Compound; System; Method; d_min(C–Rh), adsorbate C to surface Rh [angstrom]; Longest C-H bond length in the adsorbate [angstrom]; C–C bond length in the adsorbate [angstrom]; Intra-adsorbate C–O bond length [angstrom]; Intra-adsorbate O–H bond length [angstrom]
CH2CH2OH* on CH2CHCH2-precovered Rh(111), 3.0 CH2CHCH2 nm⁻²; periodic surface cell of 1.01 square nanometres; rev-vdW-DF2; 2.12; 1.12; 1.52; 1.43; 0.99